First-principles data

When the (010) surface of Ti2CoNiSi2 [Pmc21] (20.7 Å film) is calculated with HISS, the work function is 3.62 eV.
When the Ni3Sn-type AlLa3(0001) surface [P63/mmc, no. 194] (5.4 Å film) is calculated with HSE, the calculated band gap is 0.00 eV. Experimentally, bulk AlLa3 (P63/mmc) has a band gap of 0 eV (a metal, no gap).